DFT results

Compound  Space group  Case  Functional  Remark  Result
Mn5Al8  R3m, #160  -  PBEsol  -  electronic DOS in a window of about ±0.4 eV centered on the Fermi energy 0.689 states/eV per atom; electron spin polarization in an energy window around E_F -9.85 %; highest spin magnetic moment among all atomic sites 0.862 μB
BaCaRuAlO6  F-43m, #216  -  LDA (VWN)  not the ground state  electronic DOS in a window of about ±0.4 eV centered on the Fermi energy 0.430 states/eV per atom; electron spin polarization in an energy window around E_F 0.39 %; highest spin magnetic moment among all atomic sites 1.041 μB
Hf5Ti2C7  C2/m, #12  -  HSE06  -  electronic DOS in a window of about ±0.4 eV centered on the Fermi energy 0.102 states/eV per atom
Ti2SnS2SeTe3  P1, #1  -  HSE06+D3(BJ)  -  electronic DOS in a window of about ±0.4 eV centered on the Fermi energy 0.303 states/eV per atom
LiEuPSe4  Ama2  neutral Eu vacancy, 28-atom cell  PBEsol  -  electronic DOS in a window of about ±0.4 eV centered on the Fermi energy 1.119 states/eV per atom; electron spin polarization in an energy window around E_F 78.09 %; total magnetic moment per cell 19.17 μB; highest spin magnetic moment among all atomic sites 6.602 μB
Y2Ir3Rh  R-3m, #166  substitutional Co on the Rh site (CoRh), 1 out of 4  PBEsol  -  electronic DOS in a window of about ±0.4 eV centered on the Fermi energy 0.797 states/eV per atom
NiB  C2/c, #15  substitutional Al on the B site (AlB), 1 out of 16  LDA  -  electronic DOS in a window of about ±0.4 eV centered on the Fermi energy 0.459 states/eV per atom
LaIr2Ge2  P4/nmm, #129  -  r2SCAN  -  electronic DOS in a window of about ±0.4 eV centered on the Fermi energy 0.489 states/eV per atom
Zr8Ge2C3N3  P-3m1, #164  -  r2SCAN+SOC  -  electronic DOS in a window of about ±0.4 eV centered on the Fermi energy 0.293 states/eV per atom
U3Pt3Sn4  I-43d, #220  -  HSE06  not the ground state  electronic DOS in a window of about ±0.4 eV centered on the Fermi energy 0.688 states/eV per atom; electron spin polarization in an energy window around E_F -6.90 %; highest spin magnetic moment among all atomic sites 2.131 μB
La3GeSe2  Immm, #71  -  SOGGA  -  electronic DOS in a window of about ±0.4 eV centered on the Fermi energy 0.384 states/eV per atom
CaFe2Si2  I4/mmm  -  HSE06  -  electronic DOS in a window of about ±0.4 eV centered on the Fermi energy 0.419 states/eV per atom; electron spin polarization in an energy window around E_F -6.47 %; highest spin magnetic moment among all atomic sites 2.774 μB
NiCu5Al4  Cm, #8  neutral Cu vacancy (VCu) (next to 6 Al, 4 Cu and 2 Ni), 30-atom simulation cell  HSE06  -  electronic DOS in a window of about ±0.4 eV centered on the Fermi energy 0.265 states/eV per atom
SrAg2Al3  P6/mmm, #191  substitutional Zn on the Ag site (ZnAg), 1 out of 12  PBEsol  doubtful  electronic DOS in a window of about ±0.4 eV centered on the Fermi energy 0.267 states/eV per atom
Cu2Sb-type MnAlGe  -  substitutional In on the Al site (InAl), 1 out of 8  PBEsol  -  electronic DOS in a window of about ±0.4 eV centered on the Fermi energy 0.557 states/eV per atom; electron spin polarization in an energy window around E_F -37.77 %; total magnetic moment per cell 14.11 μB; highest spin magnetic moment among all atomic sites 1.917 μB
Zr2Pt3PdSi4  P-4m2  neutral Zr interstitial, 40-atom cell  r2SCAN+rVV10  -  electronic DOS in a window of about ±0.4 eV centered on the Fermi energy 0.395 states/eV per atom